First-principles data

| compound | space group | theory | remark | result |
|---|---|---|---|---|
| Sr4UN4 | C2/m | r²SCAN+rVV10 | - | magnetic moment per atom 0.0 μB/atom |
| Sr23PdSn4O32 | Cmmm | r²SCANh | - | E$_{f}$ -2.7 eV atom⁻¹ |
| CsSb$_{2}$F$_{7}$ (11$\bar{1}$) | C2/c, monoclinic | r²SCAN+rVV10 | - | ionization energy 7.1 eV |
| ScFe$_{6}$Sn$_{6}$ (10$\bar{1}$1) | P6/mmm, hexagonal | r2SCAN | - | E$_{vac}$ − E$_{F}$ 4.4 eV |
| Ca16N8SF7 | P-1 | HSE06 | the magnetic order is undecided | magnetic moment per atom 0.0 μB/atom |
| Rb16Li8Al8H47F | P1 | r²SCANh | - | bandgap calculated with spin–orbit coupling (SOC) 3.74 eV; density 2.44 g/cc; ΔE vs. competing phases 1 meV atom⁻¹ |
| Mg$_{3}$InN (100) | Pm$\bar{3}$m, cubic | r2SCAN | on the Mg2N side of (100), nearest to Mg and N | r2SCAN H$_{2}$(g) dissociative chemisorption barrier 0.61 eV; final-state energy for H$_{2}$ dissociation onto adjacent sites (r2SCAN) -0.66 eV; transition-state (TS) energy for H$_{2}$ splitting at the r2SCAN level 0.61 eV |
| ZrTi$_{4}$Be$_{5}$ | P4/mmm, tetragonal | r2SCAN | - | shear modulus 80 GPa; Young's modulus 198 GPa |